## gas-phase dissociative electron attachment e⁻ + RuH(iPr-amd)(CO)2 → Ru(iPr-amd)(CO)2⁻ + H, iPr-amd: N,N'-diisopropylacetamidinato
B2GP-PLYP-D3(BJ)//ωB97X-D3(BJ) results
remark: not checked against measurements
thermochemical threshold energy at 0 K: 0.64 eV

## the gas-phase dissociative ionization e⁻ + CoCl2(thf) → CoCl2⁺ + THF + 2 e⁻, thf: tetrahydrofuran
r²SCAN-D4//ωB97X-D3(BJ) results
remark: not checked against measurements
thermochemical threshold energy at 0 K: 10.94 eV